Computed values

tin germanide SnGe [R-3m, rhombohedral], (0001) facet, hydrogen-terminated film, 14.1 Å thick by PBE (remark: doubtful: it includes the strain energy of another functional's geometry) -> surface energy relative to the bulk and H2 molecules 0.352 J/m²
tin silicide SnSi3 [P3m1, trigonal], (11-20) facet, hydrogen-terminated film, 4.0 Å thick by PBEsol -> surface energy relative to the bulk and H2 molecules 0.170 J/m²
hexagonal-diamond Ge(11-20) surface, hydrogen-terminated film, 4.0 Å thick by PBEsol -> surface energy relative to the bulk and H2 molecules 0.347 J/m²
Si-XII(10-11) surface, hydrogen-terminated film, 5.8 Å thick by LAK (remark: doubtful: it includes the strain energy of another functional's geometry) -> surface energy relative to the bulk and H2 molecules -0.128 J/m²
2H-CSi(10-10) surface, hydrogen-terminated film, 10.7 Å thick by r2SCAN -> surface energy relative to the bulk and H2 molecules 0.013 J/m²
Ge2SiSn(11-20) surface [R3m, rhombohedral], hydrogen-terminated film, 8.4 Å thick by LAK (remark: doubtful: it includes the strain energy of another functional's geometry) -> surface energy relative to the bulk and H2 molecules 0.134 J/m²
GeSi(100) surface [Imm2, orthorhombic], hydrogen-terminated film, 3.9 Å thick by PBE (remark: doubtful: it includes the strain energy of another functional's geometry) -> surface energy relative to the bulk and H2 molecules 0.113 J/m²
cubic diamond (C), (111) facet, hydrogen-terminated film, 16.4 Å thick by PET-OMat-S (machine-learned potential) -> surface energy relative to the bulk and H2 molecules -0.994 J/m²